Computed values

amorphous In-Zn mixed oxide with a molar In-to-Zn ratio of 1:3, Zn atom (neighbours O at 1.98, 2.00 and 2.03 Å; H at 1.59 Å; nearest metal Zn at 2.92 Å; 1.59 Å from the defect) at an O vacancy holding one H (charge -1; as H on metal; the missing O was bonded to 1 In and 3 Zn; nearest metals In at 1.7 Å, Zn at 1.9 Å, Zn at 2.0 Å, Zn at 2.2 Å and Zn at 3.1 Å) by r²SCAN (remark: such values missed their lab check; a learned potential made the glass; it may ionize in a larger cell; metals trap two of the electrons, and in HSE06 such forms are almost never as stable as charge +1; the sign means little, as η is near 1) => ⁶⁷Zn quadrupole coupling constant (C_Q) 16.5 MHz, asymmetry parameter η of the electric field gradient tensor 0.94
Si(100)-(2×1), with one F on each dimer atom, etch step (*Si)2(*SiF)SiF → the surface without it + SiF2(g) (SiF2 leaving, with its neighbour's F; doped with As; As in place of a subsurface Si, two bonds from the site), 1.18 nm² cell by RPBE//r2SCAN+rVV10 (remark: not checked against measurements; a state is metallic, and so sensitive to the k-mesh; for the first to leave a perfect terrace; for very heavy doping, and the dopant's effect is uncertain by about 0.1 eV) => ΔE_rxn to the adsorbed (pre-desorption) products 3.25 eV
outward diffusion of N at the Si-terminated ZrSi2(021) surface, axes c < a < b, the most weakly bound atom of an adsorbed layer of 9.8 N atoms/nm² (6 per cell), with the others left on the surface, from its most stable site 2.58 to 5.16 Å deep to that up to 2.58 Å deep by rev-vdW-DF2 (remark: not checked against measurements; the layer reconstructs the surface, and other reconstructions may be lower) => overall energy barrier without zero-point correction 0.53 eV, ZPE(TS) − ZPE(IS) -0.03 eV, prefactor of the rate constant at 300 °C 8.7e+12 s⁻¹
amorphous In-Zn mixed oxide with a molar In-to-Zn ratio of 2:1, O atom (bonded to 4 In; 3.53 Å from the defect) at an O vacancy (charge +2; the missing O was bonded to 3 In; nearest metals In at 2.0 Å, In at 2.0 Å, In at 2.2 Å, In at 3.4 Å and In at 3.4 Å) by r²SCAN (remark: not checked against measurements; a learned potential made the glass; without the cell's charged background, about 0.2 eV higher per unit of positive charge; with the core hole its sign may differ) => ΔEB(O 1s, initial state) with respect to the pristine-film O average 0.16 eV, initial-state contribution to the O 1s binding energy shift, referenced to the same atom with no defect present -0.18 eV